According to DFT (LDA), NiGeAs in F-43m (remark: without LO-TO splitting) has a top optical phonon of 189 cm-1. According to HSE03, alpha-quartz silicon dioxide has a theoretical band gap of 7.37 eV. As measured, SiO2 (P3221) has a band gap of 9.0 eV (quartz, approximate). At the PET-OMat-S (machine-learned potential) level, Sn2PbSi in Pmm2 shows a bulk modulus of 38 GPa. At the DFT (PBEsol) level, a 2D form of GeAsSe shows an electron affinity of 3.95 eV.